{"formula": "TaNbV3", "sg": "Cm", "xc": "r2SCAN meta-GGA", "density of states within about 0.2 eV of the Fermi level [states/eV per atom]": 1.470}
{"formula": "TiNbPtAl3", "sg": "Amm2", "xc": "GGA-PBEsol", "density of states within about 0.2 eV of the Fermi level [states/eV per atom]": 0.574, "shear modulus (Hill average) [GPa]": 82.56, "Young's modulus (Hill average) [GPa]": 210.3, "Poisson's ratio (Hill average)": 0.274, "longitudinal speed of sound in a polycrystal [km/s]": 5.948, "transverse speed of sound in a polycrystal [km/s]": 3.321}
{"formula": "Ru2PtNi", "sg": "Cmmm", "xc": "vdW-DF3-opt2", "density of states within about 0.2 eV of the Fermi level [states/eV per atom]": 1.492, "mean Fermi velocity [10⁵ m/s]": 3.570}
{"formula": "LuWO4", "sg": "Cmmm", "xc": "r2SCAN meta-GGA", "density of states within about 0.2 eV of the Fermi level [states/eV per atom]": 0.421, "shear modulus (Hill average) [GPa]": 84.21, "Young's modulus (Hill average) [GPa]": 222.4, "Poisson's ratio (Hill average)": 0.321, "longitudinal speed of sound in a polycrystal [km/s]": 5.844, "transverse speed of sound in a polycrystal [km/s]": 3.002}
{"formula": "Y2ZnIn", "sg": "Fm-3m", "case": "+1% biaxial strain in the (110) plane", "xc": "vdW-DF-cx", "density of states within about 0.2 eV of the Fermi level [states/eV per atom]": 0.752, "mean Fermi velocity [10⁵ m/s]": 3.161}
{"formula": "zirconium dialuminide (ZrAl2)", "sg": "P6/mmm", "case": "-4.5% uniaxial strain along [1-100]", "xc": "vdW-DF3-opt2", "density of states within about 0.2 eV of the Fermi level [states/eV per atom]": 0.373, "mean Fermi velocity [10⁵ m/s]": 6.401, "uniaxial stress, positive in tension [GPa]": -9.316}
{"formula": "V2MoAu", "sg": "P4/nmm", "xc": "r2SCAN meta-GGA", "density of states within about 0.2 eV of the Fermi level [states/eV per atom]": 0.751}
{"formula": "HfPd3", "sg": "Pm-3m", "xc": "HSE06 hybrid DFT", "density of states within about 0.2 eV of the Fermi level [states/eV per atom]": 0.111}
{"formula": "TiPd7", "sg": "I4/mmm", "case": "+2.4% biaxial strain in the (100) plane", "xc": "HSE06 hybrid DFT", "density of states within about 0.2 eV of the Fermi level [states/eV per atom]": 0.460, "energy relative to the unstrained cell [meV/atom]": 9.255, "mean in-plane stress, positive in tension [GPa]": 3.799}
{"formula": "Pt5Au", "sg": "P4/mmm", "case": "+1.2% biaxial strain in the (001) plane", "xc": "BEEF-vdW", "density of states within about 0.2 eV of the Fermi level [states/eV per atom]": 1.562, "energy relative to the unstrained cell [meV/atom]": 1.933, "mean in-plane stress, positive in tension [GPa]": 1.538}
{"formula": "Mo2GaC MAX phase", "sg": "P63/mmc", "xc": "GGA-PBEsol", "density of states within about 0.2 eV of the Fermi level [states/eV per atom]": 0.553}
{"formula": "Hg4SSe2Te", "sg": "C2/m", "case": "on the lattice of Sn4SSe2Te", "xc": "GGA-PBEsol", "density of states within about 0.2 eV of the Fermi level [states/eV per atom]": 0.432}
{"formula": "indium monotelluride (InTe)", "sg": "Fm-3m", "case": "-3% uniaxial strain along [111], other dimensions held", "xc": "HSE06 hybrid DFT", "density of states within about 0.2 eV of the Fermi level [states/eV per atom]": 0.438, "mean Fermi velocity [10⁵ m/s]": 10.21, "energy relative to the unstrained cell [meV/atom]": 5.369, "uniaxial stress, positive in tension [GPa]": -1.750}
{"formula": "tantalum monoboride (TaB)", "sg": "Cmcm", "xc": "r²SCAN-L", "density of states within about 0.2 eV of the Fermi level [states/eV per atom]": 0.213, "mean Fermi velocity [10⁵ m/s]": 6.383}
{"formula": "Ge3C", "sg": "P-3m1", "case": "on the lattice of Si3C", "xc": "GGA-PBEsol", "density of states within about 0.2 eV of the Fermi level [states/eV per atom]": 0.208}
{"formula": "TaMo2VSi4", "sg": "Pmm2", "xc": "AM05", "density of states within about 0.2 eV of the Fermi level [states/eV per atom]": 0.578}
{"formula": "Si5CGe4", "sg": "R3m", "case": "-3% uniaxial strain along [0001]", "xc": "GFN1-xTB (tight binding)", "density of states within about 0.2 eV of the Fermi level [states/eV per atom]": 0.052, "energy relative to the unstrained cell [meV/atom]": 8.670, "uniaxial stress, positive in tension [GPa]": -4.509}
{"formula": "CaScPt2Zn", "sg": "I-4m2", "xc": "r2SCAN meta-GGA", "density of states within about 0.2 eV of the Fermi level [states/eV per atom]": 0.470, "Drude plasma energy (mean over directions) [eV]": 4.083, "Drude plasma energy (in the basal plane) [eV]": 3.772, "Drude plasma energy (along c) [eV]": 4.643, "resistivity times mean free path, ρλ (mean over directions) [10⁻¹⁶ Ω m²]": 17.91, "resistivity times mean free path, ρλ (in the basal plane) [10⁻¹⁶ Ω m²]": 20.55}
{"formula": "MgTaN2", "sg": "R-3m", "xc": "r2SCAN meta-GGA", "density of states within about 0.2 eV of the Fermi level [states/eV per atom]": 0.254, "mean Fermi velocity [10⁵ m/s]": 6.865, "Drude plasma energy (mean over directions) [eV]": 5.625, "Drude plasma energy (in the basal plane) [eV]": 6.586, "Drude plasma energy (along c) [eV]": 2.861, "resistivity times mean free path, ρλ (mean over directions) [10⁻¹⁶ Ω m²]": 11.16}
{"formula": "IrAl2", "sg": "Fm-3m", "xc": "HSE06 hybrid DFT", "density of states within about 0.2 eV of the Fermi level [states/eV per atom]": 0.355, "mean Fermi velocity [10⁵ m/s]": 10.15}
{"formula": "Fe2Ni3Pd", "sg": "P4/mmm", "xc": "PBEsol+SOC", "density of states within about 0.2 eV of the Fermi level [states/eV per atom]": 0.906, "largest spin moment on one atom [μB]": 2.631, "largest orbital moment on one atom, in size [μB]": 0.056}
{"formula": "Hf2Au3", "sg": "P4/nmm", "case": "on the lattice of Ti2Au3", "xc": "r2SCAN meta-GGA", "density of states within about 0.2 eV of the Fermi level [states/eV per atom]": 0.303}
{"formula": "HfZr2", "sg": "P6/mmm", "case": "-1.5% biaxial strain in the (0001) plane, other dimensions held", "xc": "GGA-PBEsol", "density of states within about 0.2 eV of the Fermi level [states/eV per atom]": 0.734, "mean Fermi velocity [10⁵ m/s]": 4.075, "energy relative to the unstrained cell [meV/atom]": 8.320, "mean in-plane stress, positive in tension [GPa]": -4.248}
{"formula": "Cr2Mn", "sg": "Cmcm", "xc": "DFT-LDA", "density of states within about 0.2 eV of the Fermi level [states/eV per atom]": 1.296}